DFT results

LiZnNbO4 (space group Imma); r2SCANh; magnetic moment: 0.00 μ_B/atom
HfP2O6 (space group Pa-3); r²SCAN; magnetic moment: 0.00 μ_B/atom
Ir2MnSi (space group I4/mmm); r²SCAN; magnetic moment: 0.00 μ_B/atom
TiW2C3 (space group P63/mmc); r²SCAN; magnetic moment: 0.00 μ_B/atom
Ge2TeCl3 (space group P3m1); r2SCAN+rVV10; magnetic moment: 0.00 μ_B/atom
niccolite (NiAs); r²SCAN; magnetic moment: 0.00 μ_B/atom
Pt2SiS6 (space group C2/m); r2SCAN+rVV10; magnetic moment: 0.00 μ_B/atom
La8BiP6S (space group Fm-3m); PBEsol; magnetic moment: 0.00 μ_B/atom
Zr2SiS2 (space group P4/nmm); r²SCAN; magnetic moment: 0.00 μ_B/atom
(H3O)NO3 (space group R3c); r2SCAN+rVV10; magnetic moment: 0.00 μ_B/atom
1T-GeS2 (space group P-3m1); rev-vdW-DF2; magnetic moment: 0.00 μ_B/atom
BaY4Si3O13 (space group P63); r²SCAN; magnetic moment: 0.00 μ_B/atom
WRe8Ir (space group Amm2); r²SCAN; magnetic moment: 0.00 μ_B/atom
Nd2LuGa5O12 (space group I41/acd); r²SCAN (remark: 4f moments left out); magnetic moment: 0.00 μ_B/atom
Zn4GeSiS4 (space group R3m); r²SCAN; magnetic moment: 0.00 μ_B/atom
HfZr2O (space group Pnna); r²SCAN; magnetic moment: 0.00 μ_B/atom
TiCu3 (space group Pmmn); r²SCAN; magnetic moment: 0.00 μ_B/atom
Y2BiSe4 (space group Imma); r²SCAN; magnetic moment: 0.00 μ_B/atom
CaAlO(BO3) (space group P63); r²SCAN; magnetic moment: 0.00 μ_B/atom
Sc6AsSe5 (space group C2/m); r²SCAN; magnetic moment: 0.00 μ_B/atom
CuSn4Se4I (space group P3m1); HSEsol; magnetic moment: 0.00 μ_B/atom
RhSbSe (space group P213); r2SCAN+rVV10; magnetic moment: 0.00 μ_B/atom
MoTc2Ge (space group P42/mmc); r²SCAN; magnetic moment: 0.00 μ_B/atom
Na6SrCaFe4(PO4)6 (space group R-3); r2SCAN+U; magnetic moment: 0.00 μ_B/atom